Cu2CdGeTe3S (Cm), In on Cd's site by HSE06 -> transition level ε(+1/0) measured from the VBM 0.74 eV, transition level ε(+1/0) measured down from the CBM 0.02 eV
MnAl0.5Ir0.5 (No. 123), disordered solid solution by r²SCAN -> volume per atom 13.9 Å3/atom